Computed values

Ga$_{2}$Pd$_{2}$ScZn (P$\bar{3}$m1, No. 164) by r2SCAN → elastic constant (C11) 202 GPa, elastic constant (C12) 122 GPa, elastic constant (C13) 82.9 GPa, elastic constant (C33) 110 GPa, elastic constant (C44) 16.9 GPa, elastic constant (C14) 24.3 GPa
Cu$_{2}$K$_{2}$S$_{4}$U (C2/m, No. 12) by r2SCAN → nearest neighbours (Cu–S) 2.32 Å, nearest neighbours (U–S) 2.71 Å, nearest neighbours (K–S) 3.20 Å
Mn$_{2}$O$_{5}$P (Pnnm, No. 58) by r2SCAN+U → formation energy -2.32 eV/atom
Ga$_{2}$GeTe$_{4}$ (I$\bar{4}$2m, No. 121) by r2SCAN+rVV10 → absorption of a small sphere in water (400 to 700 nm) 7.1 μm²/μm³, absorption of a small sphere in water (700 to 1350 nm) 3.0 μm²/μm³